{"formula": "Cu/Cu(111), single adatom at an A-type step with alternating Cu and Ti edge atoms", "xc": "transition-state theory on r2SCAN+rVV10 with PBEsol's prefactor", "remark": "this method missed its lab check on barriers; the added element's arrangement is assumed", "k_edge per path for hopping along the step foot (T = 25 °C) [s⁻¹]": 150000, "k_edge per path for hopping along the step foot (T = 100 °C) [s⁻¹]": 4.7e+06, "k_edge per path for hopping along the step foot (T = 250 °C) [s⁻¹]": 2.3e+08, "k_edge per path for hopping along the step foot (T = 400 °C) [s⁻¹]": 2e+09}
{"formula": "a single Rh adatom at a B step (with a triangular microfacet), with Ge in every second site of its edge, of Rh(111)", "xc": "transition-state theory on RPBE with PBEsol's prefactor", "remark": "the same calculation in r2SCAN+rVV10 missed its lab check on barriers; the adatom is metastable, as it's lower once it enters or rearranges the surface; the added element's arrangement is assumed", "k_edge per path for hopping along the step foot (T = 25 °C) [s⁻¹]": 4.1, "k_edge per path for hopping along the step foot (T = 100 °C) [s⁻¹]": 930, "k_edge per path for hopping along the step foot (T = 250 °C) [s⁻¹]": 440000, "k_edge per path for hopping along the step foot (T = 400 °C) [s⁻¹]": 1.4e+07}
{"formula": "single copper adatom at the B-type step edge, with its triangular microfacet, on ruthenium (0001)", "xc": "transition-state theory on RPBE with PBEsol's prefactor", "remark": "the same calculation in r2SCAN+rVV10 missed its lab check on barriers", "k_edge per path for hopping along the step foot (T = 25 °C) [s⁻¹]": 140000, "k_edge per path for hopping along the step foot (T = 100 °C) [s⁻¹]": 3.9e+06, "k_edge per path for hopping along the step foot (T = 250 °C) [s⁻¹]": 1.7e+08, "k_edge per path for hopping along the step foot (T = 400 °C) [s⁻¹]": 1.4e+09}
{"formula": "a single Ir adatom at a B step (with a triangular microfacet) of Ir(111)", "xc": "transition-state theory on PBEsol with r2SCAN+rVV10's prefactor", "remark": "the same calculation in r2SCAN+rVV10 missed its lab check on barriers", "k_edge per path for hopping along the step foot (T = 25 °C) [s⁻¹]": 5.1e-06, "k_edge per path for hopping along the step foot (T = 100 °C) [s⁻¹]": 0.016, "k_edge per path for hopping along the step foot (T = 250 °C) [s⁻¹]": 150, "k_edge per path for hopping along the step foot (T = 400 °C) [s⁻¹]": 24000}
{"formula": "Ir/W(110), single adatom at a close-packed step", "xc": "transition-state theory on r2SCAN+rVV10", "remark": "this method missed its lab check on barriers; the slab's magnetism may be an artefact", "k_edge per path for hopping along the step foot (T = 25 °C) [s⁻¹]": 0.50, "k_edge per path for hopping along the step foot (T = 100 °C) [s⁻¹]": 170, "k_edge per path for hopping along the step foot (T = 250 °C) [s⁻¹]": 140000, "k_edge per path for hopping along the step foot (T = 400 °C) [s⁻¹]": 5.4e+06}
{"formula": "a single Mg adatom at a close-packed step of Mo(110)", "xc": "transition-state theory on RPBE with r2SCAN+rVV10's prefactor", "remark": "the same calculation in r2SCAN+rVV10 missed its lab check on barriers", "k_edge per path for hopping along the step foot (T = 25 °C) [s⁻¹]": 4.2e+08, "k_edge per path for hopping along the step foot (T = 100 °C) [s⁻¹]": 2.5e+09, "k_edge per path for hopping along the step foot (T = 250 °C) [s⁻¹]": 2e+10, "k_edge per path for hopping along the step foot (T = 400 °C) [s⁻¹]": 6.2e+10}
{"formula": "single Al adatom at a B-type step on Al(111)", "xc": "transition-state theory on PBEsol with r2SCAN+rVV10's prefactor", "remark": "the same calculation in r2SCAN+rVV10 missed its lab check on barriers", "k_edge per path for hopping along the step foot (T = 25 °C) [s⁻¹]": 530000, "k_edge per path for hopping along the step foot (T = 100 °C) [s⁻¹]": 1.3e+07, "k_edge per path for hopping along the step foot (T = 250 °C) [s⁻¹]": 4.8e+08, "k_edge per path for hopping along the step foot (T = 400 °C) [s⁻¹]": 3.6e+09}
{"formula": "a single Cu adatom at an A step (with a square microfacet) of Pt(111)", "xc": "transition-state theory on RPBE with PBEsol's prefactor", "remark": "the same calculation in r2SCAN+rVV10 missed its lab check on barriers", "k_edge per path for hopping along the step foot (T = 25 °C) [s⁻¹]": 5600, "k_edge per path for hopping along the step foot (T = 100 °C) [s⁻¹]": 370000, "k_edge per path for hopping along the step foot (T = 250 °C) [s⁻¹]": 4.4e+07, "k_edge per path for hopping along the step foot (T = 400 °C) [s⁻¹]": 6.2e+08}
{"formula": "one Mo adatom at the A step of Co(0001), the step with a square microfacet", "xc": "transition-state theory on RPBE", "remark": "the same calculation in r2SCAN+rVV10 missed its lab check on barriers; functionals disagree on its spin", "k_edge per path for hopping along the step foot (T = 25 °C) [s⁻¹]": 5600, "k_edge per path for hopping along the step foot (T = 100 °C) [s⁻¹]": 330000, "k_edge per path for hopping along the step foot (T = 250 °C) [s⁻¹]": 3.4e+07, "k_edge per path for hopping along the step foot (T = 400 °C) [s⁻¹]": 4.5e+08}
{"formula": "one Ru adatom at the A step of Ni(111), the step with a square microfacet", "xc": "transition-state theory on RPBE", "remark": "the same calculation in r2SCAN+rVV10 missed its lab check on barriers", "k_edge per path for hopping along the step foot (T = 25 °C) [s⁻¹]": 84000, "k_edge per path for hopping along the step foot (T = 100 °C) [s⁻¹]": 2.9e+06, "k_edge per path for hopping along the step foot (T = 250 °C) [s⁻¹]": 1.6e+08, "k_edge per path for hopping along the step foot (T = 400 °C) [s⁻¹]": 1.5e+09}
{"formula": "one Ru adatom at the A step of Ag(111), the step with a square microfacet", "xc": "transition-state theory on RPBE with r2SCAN+rVV10's prefactor", "remark": "the same calculation in r2SCAN+rVV10 missed its lab check on barriers; the adatom is metastable, as it's lower once it enters or rearranges the surface", "k_edge per path for hopping along the step foot (T = 25 °C) [s⁻¹]": 410000, "k_edge per path for hopping along the step foot (T = 100 °C) [s⁻¹]": 1e+07, "k_edge per path for hopping along the step foot (T = 250 °C) [s⁻¹]": 3.9e+08, "k_edge per path for hopping along the step foot (T = 400 °C) [s⁻¹]": 3e+09}